Calculated properties

Formula; Space group; Theory; Result; experimental value
Ga2RuLi; P4/mmm, tetragonal; PBEsol; "density 7.62 g/cm^3; DOS(E_F) 0.21 per eV per atom"; -
SrLiP; P-6m2, hexagonal; r²SCAN; "density 3.09 g/cm^3; decomposition energy ΔE_d (compound minus competing phases) 89 meV atom⁻¹; cohesive energy per atom 3.32 eV atom⁻¹"; -
NiLiSb; F-43m, cubic; PBEsol; "density 6.28 g/cm^3; DOS(E_F) 0.55 per eV per atom"; -
Ba2SbI; R-3m, rhombohedral; r2SCAN+rVV10; "density 4.81 g/cm^3; cohesive energy per atom 3.85 eV atom⁻¹"; -
AlNi4B4; Immm, orthorhombic; r²SCAN; "density 6.54 g/cm^3; decomposition energy ΔE_d (compound minus competing phases) 84 meV atom⁻¹; cohesive energy per atom 5.45 eV atom⁻¹; DOS(E_F) 0.24 per eV per atom"; -
BaAg2O2; P6/mmm; r2SCAN+rVV10; "density 7.33 g/cm^3; cohesive energy per atom 3.83 eV atom⁻¹; DOS(E_F) 0.308 per eV per atom"; -
strontium thiocyanate (Sr(SCN)2); C2/m, monoclinic; r2SCAN+rVV10; "density 2.49 g/cm^3; decomposition energy ΔE_d (compound minus competing phases) 189 meV atom⁻¹; cohesive energy per atom 5.27 eV atom⁻¹"; -
Sr3Ge2O3Te3; R3m; r2SCAN+rVV10; "density 5.20 g/cm^3; decomposition energy ΔE_d (compound minus competing phases) -13 meV atom⁻¹; cohesive energy per atom 4.67 eV atom⁻¹"; -
lithium aluminum tetrafluoride (LiAlF4); Cmc2_1, orthorhombic; r²SCAN; "density 2.74 g/cm^3; cohesive energy per atom 5.04 eV atom⁻¹"; -
disodium hexafluorotitanate (Na2TiF6); P321, trigonal; r²SCAN; "density 2.80 g/cm^3; decomposition energy ΔE_d (compound minus competing phases) -52 meV atom⁻¹; cohesive energy per atom 4.81 eV atom⁻¹"; Na2TiF6 (hexagonal, P-3m1): density 2.78 g/cm³
TaTiNaS4; P2/m, monoclinic; r²SCAN; "density 4.43 g/cm^3; decomposition energy ΔE_d (compound minus competing phases) 60 meV atom⁻¹; cohesive energy per atom 5.07 eV atom⁻¹; DOS(E_F) 0.48 per eV per atom"; -
OsV2; I4/mmm, tetragonal; r²SCAN; "density 12.13 g/cm^3; decomposition energy ΔE_d (compound minus competing phases) -38 meV atom⁻¹; cohesive energy per atom 6.24 eV atom⁻¹; DOS(E_F) 0.61 per eV per atom"; -
Mg2NiH4; I-42m; r²SCAN; "density 2.68 g/cm^3; decomposition energy ΔE_d (compound minus competing phases) 41 meV atom⁻¹; cohesive energy per atom 2.74 eV atom⁻¹"; Mg2NiH4 (C2/c): density 2.685 g/cm³
GaBaSbO; Pmc2_1, orthorhombic; r²SCAN; "density 5.48 g/cm^3; decomposition energy ΔE_d (compound minus competing phases) -59 meV atom⁻¹; cohesive energy per atom 4.23 eV atom⁻¹"; -
LiZn2BO4; Pc; r²SCAN; "density 4.72 g/cm^3; decomposition energy ΔE_d (compound minus competing phases) 23 meV atom⁻¹; cohesive energy per atom 4.84 eV atom⁻¹"; -
Ti4Mg2C3O3; C2/m, monoclinic; r²SCAN; "density 4.56 g/cm^3; decomposition energy ΔE_d (compound minus competing phases) 12 meV atom⁻¹; cohesive energy per atom 6.44 eV atom⁻¹; DOS(E_F) 0.20 per eV per atom"; -